[LC-ωPBE-D3(BJ)/SMD//B3LYP-D4] H2O2-induced oxidation in water of the Al–Sb linkage in an Al(OH)2(H2O)–SbH2 cluster representing AlSb, 3 more waters included explicitly, 1 mol dm⁻³ etchant, oxidation proceeds stepwise (remark: this method missed its lab check; includes the metal's uptake of water; the metal may hold too few waters): Gibbs energy change ΔG for forming the prereaction complex from the separated reactants at 25 °C = -2.0 kJ/mol, Gibbs free energy of the first transition state (Al-O bond formation) relative to the separated reactants at 25 °C = 13.5 kJ/mol, G_rel of the 1st intermediate (intact bond, new metal-bound group other than H2O, T = 25 °C, referenced to separated reactants) = 11.7 kJ/mol, G(TS2, 3 H transfers) − G(separated reactants) at 25 °C = 32.0 kJ/mol, ΔG(separated reactants → Int2) at 25 °C, with the bond still intact and a new ligand other than water on the metal = 0.4 kJ/mol, Gibbs energy of the third transition state relative to the separated reactants (Sb-O forms, Al-Sb breaks, O-O breaks and H transfer, 25 °C) = 63.8 kJ/mol
[PBE0-D3(BJ)//ωB97X-D3(BJ)] gas-phase dissociative attachment (e + MoCl5(NCO) → NCO + MoCl5⁻) (remark: not checked against measurements): thermochemical threshold at 0 K = -2.43 eV
[r2SCAN-D4//PBE0-D3(BJ)] gas-phase reaction [Ti(OH)4]2 → 2 Ti(OH)4 (remark: not checked against measurements): dissociation enthalpy ΔH at 298 K = 83.5 kJ/mol
[LAK on r2SCAN geometries] amorphous oxide of Ga and Zn in the atomic ratio 1:2, O atom (bonded to 1 Ga and 3 Zn; 3.01 Å from the defect) at interstitial H (charge -1; as a hydroxyl; nearest metals Zn at 2.5 Å, Zn at 2.7 Å, Zn at 2.8 Å, Ga at 2.9 Å and Ga at 3.0 Å) (remark: such values missed their lab check; a learned potential made the glass; it may ionize in a larger cell; metals trap two of the electrons, and in HSE06 such forms are almost never as stable as charge +1): C_Q (e²qQ/h) of ¹⁷O = -1.55 MHz
[r²SCAN] titanium disilicide (Fddd, #70), platinum diffusing by the vacancy mechanism, replacing silicon, with a silicon-site vacancy as its partner, axes labelled in order of increasing length a, b, c (remark: not checked against measurements): impurity–vacancy binding energy (positive if attractive) = 1.05 eV
[LAK on r2SCAN geometries] amorphous indium gallium zinc oxide with an atomic ratio of In:Ga:Zn = 2:1:1, In atom (bonded to 6 O at 2.07 to 2.51 Å), pristine, quenched model 1 (remark: such values missed their lab check, which had only other elements; a learned potential made the glass; the sign means little, as η is near 1): ¹¹⁵In quadrupole coupling C_Q (eQV_zz/h) = 221 MHz
[RPBE on r2SCAN+rVV10 geometries] short-circuited Au(111)/wurtzite ZnO(0001)/Au(111) capacitor, 8 cation layers thick, fcc Au strained to match the film, abrupt interfaces, single domain (remark: the same calculation in r2SCAN+rVV10 missed its lab check; an electrode reconstructed; carriers spilled into the film in r2SCAN+rVV10, so barriers and fields reflect a pinned band edge, not the interface; includes any change in the interface's bonding): change in electron barrier height on polarisation reversal (pointing away from the electrode minus towards it) = 0.49 eV
[r²SCAN] reduced-density amorphous InGaZnO4 (ρ = 5.53 g cm⁻³), O atom (bonded to 2 In and 1 Zn; 3.10 Å from the defect) at an O vacancy holding two H (charge 0; as two H on metals; the missing O was bonded to 3 In and 1 Ga; nearest metals Ga at 1.9 Å, In at 2.3 Å, In at 2.4 Å, In at 2.8 Å and In at 3.6 Å) (remark: such values missed their lab check; a learned potential made the glass; includes a lasting rearrangement of the glass): C_Q (e²qQ/h) of ¹⁷O = 4.11 MHz, electric-field-gradient (EFG) asymmetry η = 0.25